First-principles data

| compound | space group | case | method | remark | surface energy per unit area [J/m2] |
|---|---|---|---|---|---|
| GaInNAs | Pmc21 | (1 1 0)-oriented surface, 16.4 Å film | r2SCAN | - | 0.69 |
| Pt2YMg | Fm-3m | (1 1 0)-oriented surface, 9.4 Å film | LDA | doubtful: it includes the strain energy of another functional's geometry | 1.27 |
| Mg2HgZnS4 | I-42m | (100) surface, 14.2 Å film | r2SCAN+D3(BJ)-ATM+SOC | doubtful: it includes the strain energy of another functional's geometry | 1.17 |
| CoIr5 | P-62m | (10-10)-oriented surface, 4.0 Å film | PBEsol+SOC | not the ground state | 3.16 |
| orthorhombic perovskite VScO3 | - | (0 0 1)-oriented surface, 5.0 Å film | r2SCAN+rVV10 | - | 1.88 |
| orthorhombic InYO3 | - | (0 0 1)-oriented surface, 10.9 Å film | PBEsol | doubtful: the cell isn't fully relaxed | 1.36 |
| In2Al3P3As2 | Cm | (010) surface, 8.1 Å film | PET-OMAD-S (machine-learned potential) | - | 0.76 |
| Ga2Pd2ScY | P-3m1 | (11-20)-oriented surface, 4.4 Å film | HSE06 | doubtful: it includes the strain energy of another functional's geometry | 1.46 |
| Hf2Se3 | C2/c | (0 1 0)-oriented surface, 16.7 Å film | PET-OMat-S (machine-learned potential) | - | 0.52 |
| GaAuHf4N2 | P-6m2 | (11-20)-oriented surface, 8.0 Å film | MACE-MPA-0 (machine-learned potential) | - | 1.58 |
| SnAgY | P63mc | (10-10)-oriented surface, 4.0 Å film | PBEsol | - | 1.31 |
| Pt3Ba | R-3m | (10-10)-oriented surface, 3.9 Å film | PET-OMat-S (machine-learned potential) | - | 1.07 |
| Pt6MnTi5 | Immm | (0 0 1)-oriented surface, 5.9 Å film | BEEF-vdW | doubtful: it includes the strain energy of another functional's geometry | 2.00 |
| In3Pd2Sr2 | C2/m | (0 0 1)-oriented surface, 7.0 Å film | PET-MAD-S 1.6 (machine-learned potential) | - | 0.96 |
| HfPdAu2 | Pmmn | (001) surface, 15.0 Å film | r2SCAN | - | 1.45 |
| AuLa2 | Pnma | (0 0 1)-oriented surface, 9.4 Å film | PET-OMAD-S (machine-learned potential) | - | 0.77 |
| TiSiO4 | P-421m | (0 0 1)-oriented surface, 11.4 Å film | LDA | doubtful: it includes the strain energy of another functional's geometry | 2.46 |
| BiSn3Cu2Au2 | P3m1 | (11-20)-oriented surface, 4.3 Å film | LDA | doubtful: it includes the strain energy of another functional's geometry | 0.94 |
| B19 IrW | Pmma | (0 0 1)-oriented surface, 4.8 Å film | PET-OMat-S (machine-learned potential) | - | 2.39 |
| AlGa2Au3 | Pmmn | (0 0 1)-oriented surface, 15.7 Å film | MACE-MPA-0 (machine-learned potential) | - | 0.60 |
| CuPd2Sc | I4/mmm | (1 0 0)-oriented surface, 10.1 Å film | HSE06 | doubtful: it includes the strain energy of another functional's geometry | 1.59 |
| RuSc4Mg3 | P4/mmm | (1 1 0)-oriented surface, 4.5 Å film | PBEsol | - | 1.22 |
| ZnCaO2 | Pnma | (0 0 1)-oriented surface, 16.0 Å film | r2SCAN+D3(BJ)-ATM | - | 1.55 |
| ZrPS | P4/nmm | (1 0 0)-oriented surface, 7.1 Å film | mBEEF | doubtful: it includes the strain energy of another functional's geometry | 0.84 |